DFT results

Calculations on a vacancy–H defect pair (V$_{\mathrm{As}}$–H$_{\mathrm{i}}$) in zinc-blende gallium monoarsenide [F$\bar{4}$3m, no. 216] (charge +1, spin 1/2, about Cs symmetry, nucleus: As with 4 Ga at 2.44 to 2.46 Å, 2.46 Å from the atom with the most spin) with r2SCAN on HSE06 geometries (remark: this charge is never the stable one; the isotropic part lacks core polarization; in a test radical the isotropic part was over 25% off the all-electron value) yield an isotropic ⁷⁵As hyperfine coupling a of 120 MHz and an axial ⁷⁵As hyperfine coupling b (A∥ = a + 2b) of 22.9 MHz.